Calculated properties

Sb-substituted Si dangling-bond site (two Si and one O back-bonds) near the HfO2/Si(001) interface, bottom interface Si(001)/HfO2, no. 2, 0.6 Å on the Si side by HSE (remark: one site in one model; not checked against measurements) -> passivation reaction energy (negative if exothermic) exchanging atoms with rhombohedral Sb and Si (Fermi level at mid-gap of Si) 0.12 eV